[r2SCAN] antipolar orthorhombic (Pbca) ZrO2 with Ge on 6.25% of the cation sites, clamped to the polar phase's (001) plane at -3% biaxial strain, in its own lowest orientation, one quasi-random Zr30Ge2O64 cell (remark: not checked against measurements): shortest pseudocubic lattice parameter = 4.901 angstrom, intermediate pseudocubic lattice parameter = 5.159 angstrom, max(apc, bpc, cpc) = 5.269 angstrom